Simulation summary

Crystal, Symmetry, Case, Functional, Calculated bandgap [eV], lab value
In4P3Sb, P-43m, -, DFT (LDA), 0.00, -
BN, F-43m, "+1% biaxial strain in the (001) plane, other dimensions held", GW (G₀W₀@PBE), 5.86, "unstrained BN (zincblende, F-43m): band gap = 6.4 eV (300 K, indirect)"